Calculated properties

Cl9CsMn3Tl2 in R-3m, #166 was studied in r²SCAN+U+rVV10, where its effective hole mass parallel to the ab plane equals 4.6 m_e.